First-principles data

[DFT (r2SCAN)] AgBC4N4 (space group P-43m): effective mass of electrons = 2.55 mₑ